Simulation summary

| formula | functional | log10 of the gate leakage [A/cm²] |
|---|---|---|
| TiC on 2.1 nm HfO2 and 0.7 nm SiO2, oxygen plane with 3 C, contact plane with 3 Hf and 1 Ta | Tsu-Esaki tunnelling with the PBEsol/HSE06 barrier and PBEsol band mass | -5.76 |